Calculated properties

tetragonal La2N2Ta (P4/nmm) by r²SCAN => E_form -1.18 eV per atom